DFT results

formula & space group & theory & V/N [Å³ per atom] \\
\hline
Ti2PtIn & P4/mmm & AM05 & 16.6 \\
K3RbSr4Bi4 & I4mm & MACE-MPA-0 (machine-learned potential) & 45.3 \\
ordered ZnS0.8Te0.2 & P3m1 & HSE12s & 21.7 \\
HfMo3N4 & I4/mmm & BEEF-vdW & 10.6 \\